Calculated properties

[transition-state theory on optB88-vdW//r²SCAN+rVV10] amorphous SiO2 with 4.1 OH per nm², MoO2Cl2 adsorbed on a full inhibitor layer of (diethylamino)trimethylsilane (bound by SiMe3(NEt2) + H* → SiC3H9* + C4H11N; 2.8 per nm²), 1.45 nm² cell (remark: not checked against measurements; one patch of a glass that a learned potential made; the slab has a lower form; with estimated vibrations): lg(k_des/s⁻¹), molecular desorption, T = 250 °C = 12.0, lg(k_des/s⁻¹), molecular desorption, T = 400 °C = 13.0
[transition-state theory on ωB97M-V//r²SCAN+rVV10] Si(100)-2×1:H, with a single H on every dimer atom, PCl3 adsorbed, supercell area of 1.18 nm² (remark: not checked against measurements): lg(k_des/s⁻¹), molecular desorption, T = 150 °C = 12.5
[transition-state theory on optB88-vdW//r²SCAN+rVV10] bare Cu(111) surface, (cyclopentadienyl)tris(dimethylamido)hafnium adsorbed on a full inhibitor layer of benzenethiol (bound by PhSH → C6H5S* + ½ H2; 5.4 per nm²), supercell area of 1.48 nm² (remark: not checked against measurements; with estimated vibrations): lg(k_des/s⁻¹), molecular desorption, T = 150 °C = 9.8, lg(k_des/s⁻¹), molecular desorption, T = 250 °C = 11.6, lg(k_des/s⁻¹), molecular desorption, T = 350 °C = 12.8
[transition-state theory on r²SCAN+rVV10] bare Co(0001) surface, bis(ethylcyclopentadienyl)ruthenium adsorbed on a full inhibitor layer of ethanol (bound by EtOH → C2H5O* + ½ H2; 5.4 per nm²), supercell area of 1.47 nm² (remark: not checked against measurements; with estimated vibrations): lg(k_des/s⁻¹), molecular desorption, T = 150 °C = 12.0